Computed values

Compound & Space group & System & Theory & Remark & Result \\
\hline
Co3CdO4 & R3m & - & DFT (LDA) & not the ground state & net magnetic moment μ 1.10 μ_B/atom \\
SnSi4 & I-4m2 & - & PET-OMat-S (machine-learned potential) & without LO-TO splitting & ω_max(Γ) 463 cm-1 \\
ZnV2O6 & Amm2 & - & DFT-r2SCAN & - & lowest q = 0 optical phonon frequency ν_opt (minus sign if imaginary) 46.93 cm-1 \\
W3Rh5 & Amm2 & at 6 GPa & DFT-r2SCAN & - & longest W–neighbour distance in the first coordination sphere 2.788 Å; ΔV/V_0 -1.837 % \\
In2Ru4Lu3Y3 & I4/mmm & - & DFT-r2SCAN & - & DOS within ~0.4 eV of E_F 0.470 states/eV per atom; highest Γ-point phonon frequency of the simulation cell 198.7 cm-1; E_mix (ref. Y3Ru2In and Lu3Ru2In, both P4/mmm) 6.378 meV/atom \\
Rh4TiMg3 & P4/mmm & - & MACE-MPA-0 (machine-learned potential) & - & lowest q = 0 optical phonon frequency ν_opt (minus sign if imaginary) 118.5 cm-1 \\
Rh4PtIr3 & R-3m & - & MACE-MPA-0 (machine-learned potential) & - & G_VRH 165.3 GPa; isotropic Young's modulus in the Voigt–Reuss–Hill (VRH) scheme 426.3 GPa; C11 578.5 GPa; C12 230.1 GPa; C13 203.9 GPa; C33 603.7 GPa \\
CaZrIr2 & P4/mmm & -4.5% biaxial strain in the (001) plane, other dimensions held & MACE-MPA-0 (machine-learned potential) & - & elastic strain energy 77.38 meV/atom; mean in-plane stress (negative in compression) -15.59 GPa \\
Li2RbSb & R-3m & - & AM05 & - & formation energy from the elements -0.52 eV per atom \\
W4SeTe7 & Cm & -1.6% uniaxial strain along [001] & DFT-HSE06 & - & computed minimum direct energy gap 1.345 eV \\
CdSn2Pb2Te5 & P3m1 & - & BLYP & - & conduction-band effective mass 0.20 m_0 \\
InAgZr2 & P4/mmm & - & PET-MAD-S 1.6 (machine-learned potential) & - & C44 64.86 GPa; Poisson's ratio (Hill) 0.336; longitudinal sound velocity v_l (polycrystalline) 4.166 km s⁻¹; polycrystalline transverse sound velocity 2.069 km s⁻¹; elastic Debye temperature θ_D 251.4 K \\